DFT results

Calculations on Si on N's site next to a vacancy of N in β-Si3N4 (space group P63/m) (charge -3, spin 1/2, on the N site with 3 Si at a mean 1.74 Å and the N site with 3 Si at a mean 1.74 Å, about C1 symmetry, nucleus: Si with 2 N at 1.79 to 1.83 Å and 2 Si at 2.18 to 2.34 Å, 2.34 Å from the atom with the most spin) with PBEsol on HSE06 geometries (remark: the isotropic part lacks core polarization) yield an A_iso(²⁹Si) of -80.4 MHz and a ²⁹Si anisotropic hyperfine parameter b (with A∥ = a + 2b) of -11.2 MHz.

With RPBE//rev-vdW-DF2, we obtain for BH2OC(CH3)(CHC(CH3)(O))(ads) → BHOC(CH3)(CHC(CH3)(O))(ads) + H(ads) on Mo(111) a barrier height from the adsorbed reactant to the transition state of 0.01 eV and a transition-state energy relative to the gas-phase reactant of -1.13 eV.

Calculations on Cl replacing Al at the metastable configuration of the θ-CuAl2 Σ5 (310)[001] symmetric tilt GB (one solute atom per 0.91 nm²) with DFT (PBEsol) (remark: not checked against measurements; a lower structure may exist) yield a Rice-Wang change in work of separation per solute atom, solute at its most stable site on either fracture surface (negative if embrittling) of -1.59 eV.

Calculations on the reaction TaCp(CO)3* → TaCp(CO)2* + CO* on Al-terminated Al3Ta(110) with rev-vdW-DF2 yield a r(Ta···C) of the scissile bond in the transition structure of 2.27 Å, a magnitude of the TS imaginary frequency with the slab atoms held fixed of 118 cm^-1, a net Bader charge of the adsorbate at the transition state of -1.81 e and a zero-point energy correction to the forward activation energy of -0.03 eV.